Relaxed structures from a DFT study of CoAl (Pm-3m); under a constant hydrostatic tension of 2 GPa, in tension along [111]

They can include metastable forms, forms that only their symmetry keeps from distorting, and reference structures, such as a clean host or a free molecule. Many lattices were held, and may come from another functional.

The crystal (CoAl), relaxed in r2SCAN with its tensile strain held at 1% and its other strains free, under a hydrostatic tension of 2 GPa:
{"group": "R-3m", "cell": {"a": 3.995, "c": 4.95}, "sites": [["Al", "3b", 0, 0, 0.5], ["Co", "3a", 0, 0, 0]]}

The crystal (CoAl), relaxed in r2SCAN with its tensile strain held at 2.5% and its other strains free, under a hydrostatic tension of 2 GPa:
{"group": "R-3m", "cell": {"a": 3.984, "c": 5.023}, "sites": [["Al", "3b", 0, 0, 0.5], ["Co", "3a", 0, 0, 0]]}

The crystal (CoAl), relaxed in r2SCAN with its tensile strain held at 5% and its other strains free, under a hydrostatic tension of 2 GPa:
{"group": "R-3m", "cell": {"a": 3.967, "c": 5.146}, "sites": [["Al", "3b", 0, 0, 0.5], ["Co", "3a", 0, 0, 0]]}

The crystal (CoAl), relaxed in r2SCAN with its tensile strain held at 7.5% and its other strains free, under a hydrostatic tension of 2 GPa:
{"group": "R-3m", "cell": {"a": 3.95, "c": 5.268}, "sites": [["Al", "3b", 0, 0, 0.5], ["Co", "3a", 0, 0, 0]]}

The crystal (CoAl), relaxed in r2SCAN with its tensile strain held at 10% and its other strains free, under a hydrostatic tension of 2 GPa:
{"group": "R-3m", "cell": {"a": 3.932, "c": 5.391}, "sites": [["Al", "3b", 0, 0, 0.5], ["Co", "3a", 0, 0, 0]]}

The crystal (CoAl), relaxed in r2SCAN with its tensile strain held at 12.5% and its other strains free, under a hydrostatic tension of 2 GPa:
{"group": "R-3m", "cell": {"a": 3.915, "c": 5.513}, "sites": [["Al", "3b", 0, 0, 0.5], ["Co", "3a", 0, 0, 0]]}

The crystal (CoAl), relaxed in r2SCAN with its tensile strain held at 15% and its other strains free, under a hydrostatic tension of 2 GPa:
{"group": "R-3m", "cell": {"a": 3.898, "c": 5.636}, "sites": [["Al", "3b", 0, 0, 0.5], ["Co", "3a", 0, 0, 0]]}

The crystal (CoAl), relaxed in r2SCAN with its tensile strain held at 17.5% and its other strains free, under a hydrostatic tension of 2 GPa:
{"group": "R-3m", "cell": {"a": 3.88, "c": 5.758}, "sites": [["Al", "3b", 0, 0, 0.5], ["Co", "3a", 0, 0, 0]]}

The crystal (CoAl), relaxed in r2SCAN with its tensile strain held at 20% and its other strains free, under a hydrostatic tension of 2 GPa:
{"group": "R-3m", "cell": {"a": 3.864, "c": 5.881}, "sites": [["Al", "3b", 0, 0, 0.5], ["Co", "3a", 0, 0, 0]]}

The crystal (CoAl), relaxed in r2SCAN with its tensile strain held at 22.5% and its other strains free, under a hydrostatic tension of 2 GPa:
{"group": "R-3m", "cell": {"a": 3.847, "c": 6.003}, "sites": [["Al", "3b", 0, 0, 0.5], ["Co", "3a", 0, 0, 0]]}

The crystal (CoAl), relaxed in r2SCAN with its tensile strain held at 27.5% and its other strains free, under a hydrostatic tension of 2 GPa:
{"group": "R-3m", "cell": {"a": 3.813, "c": 6.248}, "sites": [["Al", "3b", 0, 0, 0.5], ["Co", "3a", 0, 0, 0]]}

The crystal (CoAl), relaxed in r2SCAN with its tensile strain held at 30% and its other strains free, under a hydrostatic tension of 2 GPa:
{"group": "R-3m", "cell": {"a": 3.795, "c": 6.371}, "sites": [["Al", "3b", 0, 0, 0.5], ["Co", "3a", 0, 0, 0]]}

The crystal (CoAl), relaxed in r2SCAN with its tensile strain held at 32.5% and its other strains free, under a hydrostatic tension of 2 GPa:
{"group": "R-3m", "cell": {"a": 3.777, "c": 6.493}, "sites": [["Al", "3b", 0, 0, 0.5], ["Co", "3a", 0, 0, 0]]}

The crystal (CoAl), relaxed in r2SCAN with its tensile strain held at 25% and its other strains free, under a hydrostatic tension of 2 GPa:
{"group": "R-3m", "cell": {"a": 3.829, "c": 6.126}, "sites": [["Al", "3b", 0, 0, 0.5], ["Co", "3a", 0, 0, 0]]}

The crystal (CoAl), relaxed in PBEsol with its tensile strain held at 1% and its other strains free, under a hydrostatic tension of 2 GPa:
{"group": "R-3m", "cell": {"a": 4.001, "c": 4.958}, "sites": [["Al", "3b", 0, 0, 0.5], ["Co", "3a", 0, 0, 0]]}

The crystal (CoAl), relaxed in PBEsol with its tensile strain held at 2.5% and its other strains free, under a hydrostatic tension of 2 GPa:
{"group": "R-3m", "cell": {"a": 3.99, "c": 5.032}, "sites": [["Al", "3b", 0, 0, 0.5], ["Co", "3a", 0, 0, 0]]}

The crystal (CoAl), relaxed in PBEsol with its tensile strain held at 5% and its other strains free, under a hydrostatic tension of 2 GPa:
{"group": "R-3m", "cell": {"a": 3.97, "c": 5.154}, "sites": [["Al", "3b", 0, 0, 0.5], ["Co", "3a", 0, 0, 0]]}

The crystal (CoAl), relaxed in PBEsol with its tensile strain held at 7.5% and its other strains free, under a hydrostatic tension of 2 GPa:
{"group": "R-3m", "cell": {"a": 3.952, "c": 5.277}, "sites": [["Al", "3b", 0, 0, 0.5], ["Co", "3a", 0, 0, 0]]}

The crystal (CoAl), relaxed in PBEsol with its tensile strain held at 10% and its other strains free, under a hydrostatic tension of 2 GPa:
{"group": "R-3m", "cell": {"a": 3.934, "c": 5.4}, "sites": [["Al", "3b", 0, 0, 0.5], ["Co", "3a", 0, 0, 0]]}

The crystal (CoAl), relaxed in PBEsol with its tensile strain held at 12.5% and its other strains free, under a hydrostatic tension of 2 GPa:
{"group": "R-3m", "cell": {"a": 3.916, "c": 5.522}, "sites": [["Al", "3b", 0, 0, 0.5], ["Co", "3a", 0, 0, 0]]}

The crystal (CoAl), relaxed in PBEsol with its tensile strain held at 15% and its other strains free, under a hydrostatic tension of 2 GPa:
{"group": "R-3m", "cell": {"a": 3.898, "c": 5.645}, "sites": [["Al", "3b", 0, 0, 0.5], ["Co", "3a", 0, 0, 0]]}

The crystal (CoAl), relaxed in PBEsol with its tensile strain held at 17.5% and its other strains free, under a hydrostatic tension of 2 GPa:
{"group": "R-3m", "cell": {"a": 3.878, "c": 5.768}, "sites": [["Al", "3b", 0, 0, 0.5], ["Co", "3a", 0, 0, 0]]}

The crystal (CoAl), relaxed in PBEsol with its tensile strain held at 20% and its other strains free, under a hydrostatic tension of 2 GPa:
{"group": "R-3m", "cell": {"a": 3.86, "c": 5.891}, "sites": [["Al", "3b", 0, 0, 0.5], ["Co", "3a", 0, 0, 0]]}

The crystal (CoAl), relaxed in PBEsol with its tensile strain held at 22.5% and its other strains free, under a hydrostatic tension of 2 GPa:
{"group": "R-3m", "cell": {"a": 3.842, "c": 6.013}, "sites": [["Al", "3b", 0, 0, 0.5], ["Co", "3a", 0, 0, 0]]}

The crystal (CoAl), relaxed in PBEsol with its tensile strain held at 27.5% and its other strains free, under a hydrostatic tension of 2 GPa:
{"group": "R-3m", "cell": {"a": 3.807, "c": 6.259}, "sites": [["Al", "3b", 0, 0, 0.5], ["Co", "3a", 0, 0, 0]]}

The crystal (CoAl), relaxed in PBEsol with its tensile strain held at 30% and its other strains free, under a hydrostatic tension of 2 GPa:
{"group": "R-3m", "cell": {"a": 3.788, "c": 6.381}, "sites": [["Al", "3b", 0, 0, 0.5], ["Co", "3a", 0, 0, 0]]}

The crystal (CoAl), relaxed in PBEsol with its tensile strain held at 25% and its other strains free, under a hydrostatic tension of 2 GPa:
{"group": "R-3m", "cell": {"a": 3.825, "c": 6.136}, "sites": [["Al", "3b", 0, 0, 0.5], ["Co", "3a", 0, 0, 0]]}

The crystal (CoAl), relaxed in RPBE with its tensile strain held at 1% and its other strains free, under a hydrostatic tension of 2 GPa:
{"group": "R-3m", "cell": {"a": 4.072, "c": 5.046}, "sites": [["Al", "3b", 0, 0, 0.5], ["Co", "3a", 0, 0, 0]]}

The crystal (CoAl), relaxed in RPBE with its tensile strain held at 2.5% and its other strains free, under a hydrostatic tension of 2 GPa:
{"group": "R-3m", "cell": {"a": 4.061, "c": 5.121}, "sites": [["Al", "3b", 0, 0, 0.5], ["Co", "3a", 0, 0, 0]]}

The crystal (CoAl), relaxed in RPBE with its tensile strain held at 5% and its other strains free, under a hydrostatic tension of 2 GPa:
{"group": "R-3m", "cell": {"a": 4.043, "c": 5.246}, "sites": [["Al", "3b", 0, 0, 0.5], ["Co", "3a", 0, 0, 0]]}

The crystal (CoAl), relaxed in RPBE with its tensile strain held at 7.5% and its other strains free, under a hydrostatic tension of 2 GPa:
{"group": "R-3m", "cell": {"a": 4.025, "c": 5.371}, "sites": [["Al", "3b", 0, 0, 0.5], ["Co", "3a", 0, 0, 0]]}

The crystal (CoAl), relaxed in RPBE with its tensile strain held at 10% and its other strains free, under a hydrostatic tension of 2 GPa:
{"group": "R-3m", "cell": {"a": 4.006, "c": 5.496}, "sites": [["Al", "3b", 0, 0, 0.5], ["Co", "3a", 0, 0, 0]]}

The crystal (CoAl), relaxed in RPBE with its tensile strain held at 12.5% and its other strains free, under a hydrostatic tension of 2 GPa:
{"group": "R-3m", "cell": {"a": 3.988, "c": 5.621}, "sites": [["Al", "3b", 0, 0, 0.5], ["Co", "3a", 0, 0, 0]]}

The crystal (CoAl), relaxed in RPBE with its tensile strain held at 15% and its other strains free, under a hydrostatic tension of 2 GPa:
{"group": "R-3m", "cell": {"a": 3.97, "c": 5.746}, "sites": [["Al", "3b", 0, 0, 0.5], ["Co", "3a", 0, 0, 0]]}

The crystal (CoAl), relaxed in RPBE with its tensile strain held at 17.5% and its other strains free, under a hydrostatic tension of 2 GPa:
{"group": "R-3m", "cell": {"a": 3.951, "c": 5.871}, "sites": [["Al", "3b", 0, 0, 0.5], ["Co", "3a", 0, 0, 0]]}

The crystal (CoAl), relaxed in RPBE with its tensile strain held at 20% and its other strains free, under a hydrostatic tension of 2 GPa:
{"group": "R-3m", "cell": {"a": 3.933, "c": 5.996}, "sites": [["Al", "3b", 0, 0, 0.5], ["Co", "3a", 0, 0, 0]]}

The crystal (CoAl), relaxed in RPBE with its tensile strain held at 22.5% and its other strains free, under a hydrostatic tension of 2 GPa:
{"group": "R-3m", "cell": {"a": 3.916, "c": 6.121}, "sites": [["Al", "3b", 0, 0, 0.5], ["Co", "3a", 0, 0, 0]]}

The crystal (CoAl), relaxed in RPBE with its tensile strain held at 27.5% and its other strains free, under a hydrostatic tension of 2 GPa:
{"group": "R-3m", "cell": {"a": 3.881, "c": 6.37}, "sites": [["Al", "3b", 0, 0, 0.5], ["Co", "3a", 0, 0, 0]]}

The crystal (CoAl), relaxed in RPBE with its tensile strain held at 30% and its other strains free, under a hydrostatic tension of 2 GPa:
{"group": "R-3m", "cell": {"a": 3.863, "c": 6.495}, "sites": [["Al", "3b", 0, 0, 0.5], ["Co", "3a", 0, 0, 0]]}

The crystal (CoAl), relaxed in RPBE with its tensile strain held at 25% and its other strains free, under a hydrostatic tension of 2 GPa:
{"group": "R-3m", "cell": {"a": 3.899, "c": 6.246}, "sites": [["Al", "3b", 0, 0, 0.5], ["Co", "3a", 0, 0, 0]]}

The crystal (CoAl), relaxed in RPBE with its tensile strain held at 32.5% and its other strains free, under a hydrostatic tension of 2 GPa:
{"group": "R-3m", "cell": {"a": 3.845, "c": 6.62}, "sites": [["Al", "3b", 0, 0, 0.5], ["Co", "3a", 0, 0, 0]]}
